crystal	symmetry	system	functional	DD-RSH-CAM donor ionization energy [eV]	defect acceptor level above the VBM (DD-RSH-CAM) [eV]	distance of the deepest charge transition level from the closer band edge, calculated with DD-RSH-CAM [eV]	formation energy of interstitial H⁺ with the Fermi level at the valence band maximum (DD-RSH-CAM, H$_{2}$ gas reference) [eV]
monoclinic AuPO$_{3}$	C2/c, No. 15	H interstitial defect	the study of a defect in DD-RSH-CAM (with r2SCAN+rVV10's lattice and size correction)	2.34	1.77	1.77	-0.37